DFT results

Ni6PdFe (P-6m2) was studied in OFR2, where its density of states within about 0.2 eV of the Fermi level equals 1.350 states/eV per atom, its spin polarisation near the Fermi level equals -75.14 % and its largest spin moment on one atom equals 2.964 μB. SnGd4PTe2 (P2/m) was studied in LDA, where its density of states within about 0.2 eV of the Fermi level equals 1.355 states/eV per atom, its spin polarisation near the Fermi level equals -77.58 % and its largest spin moment on one atom equals 6.896 μB. Within PBEsol, Mo4Ru2Nb3 (P-3m1) (remark: doubtful) is found to have a density of states within about 0.2 eV of the Fermi level of 0.987 states/eV per atom and an elastic constant C11 of 375.1 GPa. InAg2Ni3 (C2) (under 20 GPa) was studied in HSE06, where its density of states within about 0.2 eV of the Fermi level equals 0.351 states/eV per atom. GaRh6Mo (P4/mmm) (+2.4% [100] uniaxial strain) was studied in LDA, where its density of states within about 0.2 eV of the Fermi level equals 0.717 states/eV per atom. Pd2CdAuZn (Cmcm) was studied in HSE06, where its density of states within about 0.2 eV of the Fermi level equals 0.235 states/eV per atom. Pd2SrSi2 (P4/nmm) (+2.25% [001]/[110] shear strain) was studied in r²SCAN, where its density of states within about 0.2 eV of the Fermi level equals 0.428 states/eV per atom, its energy relative to the unstrained cell equals 1.675 meV/atom and its shear stress equals 1.294 GPa. Within vdW-DF3-opt2, PtLaGeN (P4/nmm) is found to have a density of states within about 0.2 eV of the Fermi level of 0.369 states/eV per atom. Within PBEsol, Ni3Ba (R-3m) ((0001) plane strained biaxially by +1.5%) is found to have a density of states within about 0.2 eV of the Fermi level of 0.985 states/eV per atom, a mean Fermi velocity of 2.602 10⁵ m/s, an energy relative to the unstrained cell of 6.494 meV/atom and a mean in-plane stress, positive in tension of 3.651 GPa. Within LDA, V2SnS5Te (P3m1) is found to have a density of states within about 0.2 eV of the Fermi level of 0.575 states/eV per atom, a spin polarisation near the Fermi level of -38.29 % and a largest spin moment on one atom of 0.561 μB. Within WC, MoMnP2 (P63/mmc) is found to have a density of states within about 0.2 eV of the Fermi level of 0.492 states/eV per atom, a spin polarisation near the Fermi level of -16.04 % and a largest spin moment on one atom of 1.493 μB. Within r2SCAN+SOC, Sc3Sb2Se (Immm) is found to have a density of states within about 0.2 eV of the Fermi level of 0.370 states/eV per atom. Ag3KF6 (Cmmm) was studied in LDA, where its density of states within about 0.2 eV of the Fermi level equals 0.442 states/eV per atom. Sc4SiGe3 (Cm) was studied in HSE06, where its density of states within about 0.2 eV of the Fermi level equals 0.392 states/eV per atom. Within mBEEF, NbSi2O6 (P-31m) is found to have a density of states within about 0.2 eV of the Fermi level of 0.657 states/eV per atom. Within PBEsol+SOC, Ga2Fe2S5 (P-3m1) (remark: not the ground state) is found to have a density of states within about 0.2 eV of the Fermi level of 0.803 states/eV per atom, a largest spin moment on one atom of 3.243 μB and a largest orbital moment on one atom, in size of 0.107 μB. Within r²SCAN, WAu5 (Cmmm) is found to have a density of states within about 0.2 eV of the Fermi level of 0.713 states/eV per atom. Within LDA, D022 Pt3V is found to have a density of states within about 0.2 eV of the Fermi level of 0.952 states/eV per atom, a mean Fermi velocity of 3.036 10⁵ m/s, a spin polarisation near the Fermi level of 26.13 % and a largest spin moment on one atom of 0.553 μB. Measurements on Pt3V (phase not stated) find an ordered moment of 1 μB (for V, 1.7 K, atomically ordered). SnGaInPt3La3 (Pm) ((100) plane strained biaxially by -1.5%) was studied in PBEsol, where its density of states within about 0.2 eV of the Fermi level equals 0.593 states/eV per atom, its energy relative to the unstrained cell equals 5.131 meV/atom and its mean in-plane stress, positive in tension equals -2.578 GPa. Within PBEsol, CuSn6Sb2 (P-62m) (remark: doubtful) is found to have a density of states within about 0.2 eV of the Fermi level of 0.461 states/eV per atom. Within PBEsol, CoCe2Ge (P21/m) is found to have a density of states within about 0.2 eV of the Fermi level of 1.753 states/eV per atom. Fe6Si (R-3m) was studied in PBEsol, where its density of states within about 0.2 eV of the Fermi level equals 0.886 states/eV per atom, its spin polarisation near the Fermi level equals 37.53 %, its largest spin moment on one atom equals 2.254 μB, its magnetocrystalline anisotropy (positive for an easy axis) equals 0.038 meV/atom, its magnetocrystalline anisotropy per volume (positive for an easy axis) equals 0.564 MJ/m³ and its orbital moment of the most magnetic element equals 0.039 μB. Within SOGGA, MoCsTeO6 (P312) is found to have a density of states within about 0.2 eV of the Fermi level of 0.182 states/eV per atom. Within PBEsol, Ir3LaB (Pm-3m) is found to have a density of states within about 0.2 eV of the Fermi level of 0.539 states/eV per atom.